DFT results

TiN(100) (clean surface), surface Ti atom (bonded to 5 N, and to C of the adsorbate; 0.1 Å below the adsorbate-free surface's top heavy atom) beside the adsorbed product of the step W(CO)6 → W(CO)5* + CO*, surface coverage 0.86 nm⁻²; r2SCAN+rVV10 (remark: the program warned about the relaxation's electronic state; the product may have lower forms); shortest bond length Ti-N 2.11 Å; longest bond length Ti-N 2.14 Å; bond length Ti-C (to the adsorbate) 2.18 Å
bare (100)-oriented germanium surface with asymmetric dimers in a primitive (2×2) pattern, Cl atom (bonded to Si, and to Ge of the surface) of intact adsorbed Si2Cl6, surface coverage 0.78 nm⁻²; r2SCAN on r2SCAN+rVV10 geometries (remark: at best metastable, as a reacted form is lower); Bader charge of Cl (ground state) -0.67 e; Bader charge of Cl (with the core hole, counting its charge) -0.05 e; adsorbate's gain of Bader electrons with the core hole (which overstates the charge transfer) 0.28
chlorinated (1̄11) facet of m-HfO₂ carrying 9.2 Cl per square nanometre, reaction Hf(SCH3)2* + Cl* + CH3SH(g) → Hf(SCH3)3* + HCl(g) at a top Hf atom (originally bonded to 4 O and 3 Cl), 1.31 nm^2 surface supercell; ωB97M-V//r2SCAN+rVV10 (remark: not checked against measurements; includes the strain of a crowded layer; may include a rearrangement of the surface); reaction energy of the ligand's uptake 0.34 eV
the product complex of the gas-phase ligand exchange InH2Cl + AlH3 → InH3 + AlH2Cl, singlet; PBE0-D3(BJ)//ωB97X-D3(BJ) (remark: not checked against measurements); enthalpy at 298 K relative to the separated reactants -152.2 kJ/mol
amorphous GaZnO_x (Ga/Zn = 2/1), Ga atom (with a share of the trapped electrons; neighbours O at 1.86, 1.88 and 1.90 Å; nearest metal Ga at 2.43 Å; 4.04 Å from the defect) at interstitial H (charge -1; as a hydroxyl; nearest metals Ga at 2.5 Å, Ga at 2.5 Å, Ga at 2.6 Å, Ga at 3.0 Å and Ga at 3.1 Å); r2SCAN (remark: such values missed their lab check; a learned potential made the glass; metals trap two of the electrons; includes a lasting rearrangement of the glass); quadrupole coupling C_Q of ⁷¹Ga 15.5 MHz; field-gradient asymmetry η 0.37
Au_6/ML-MoSe₂ (ML = monolayer), lowest-lying isomer found, unreacted with the support; PBEsol (remark: the same calculation in r2SCAN+rVV10 missed its lab check; the program warned about an electronic state); energy to detach one atom as an isolated adatom 2.27 eV
amorphous InZnO_x (In/Zn = 1/3), Zn atom (bonded to 4 O; 3.85 Å from the defect) at an O vacancy (charge 0; the missing O was bonded to 2 In and 1 Zn; nearest metals In at 2.0 Å, In at 2.1 Å, Zn at 2.6 Å, Zn at 2.8 Å and Zn at 3.4 Å); LAK on r2SCAN geometries (remark: such values missed their lab check; a learned potential made the glass; it may ionize in a larger cell); quadrupole coupling C_Q of ⁶⁷Zn -16.8 MHz
dissociation of adsorbed 1,3-cyclohexadiene into adsorbed cyclo[CH₂CHCHCHCHCH] and adsorbed H on Cu(111), chd: 1,3-cyclohexadiene; harmonic transition-state theory on r2SCAN+rVV10//rev-vdW-DF2 (remark: the same calculation in rev-vdW-DF2 missed its lab check on barriers); log10 of the forward rate constant in s⁻¹ (200 °C) 8.2; log10 of the forward rate constant in s⁻¹ (300 °C) 8.9; log10 of the forward rate constant in s⁻¹ (400 °C) 9.4; log10 of the backward rate constant in s⁻¹ (300 °C, per site at unit coverages) 6.8; log10 of the reaction probability per collision from the gas (300 °C) 0.0